Simulation summary

* hexagonal PtTe (P6₃/mmc), compare: structure: PBEsol against the same structure relaxed again PBEsol energy relative to the lower-energy structure in its trial report 131 meV per atom
* tetragonal SrO₂ (strontium peroxide) (I4/mmm), compare: structure: PBEsol against the same structure relaxed again PBEsol energy relative to the lower-energy structure in its trial report 25 meV per atom
* trigonal MgTa₂O₆ (magnesium tantalate) (P321), compare: structure: PBEsol against the same structure relaxed again PBEsol energy relative to the lower-energy structure in its trial report 29 meV per atom
* NiAs-type barium oxide, compare: structure: PBEsol against the same structure relaxed again PBEsol energy relative to the lower-energy structure in its trial report 3 meV per atom
* Nb2O5 (C2/m), compare: structure: PBEsol against the same structure relaxed again PBEsol energy relative to the lower-energy structure in its trial report 26 meV per atom
* AgVF6 (C2/m), compare: structure: PBEsol against the same structure relaxed again PBEsol energy relative to the lower-energy structure in its trial report 4 meV per atom
* orthorhombic TiRhAs (Pnma), compare: structure: PBEsol against the same structure relaxed again PBEsol energy relative to the lower-energy structure in its trial report -35 meV per atom
* LiGdSiO4 (Pnma), compare: structure: PBEsol against the same structure relaxed again PBEsol energy relative to the lower-energy structure in its trial report 26 meV per atom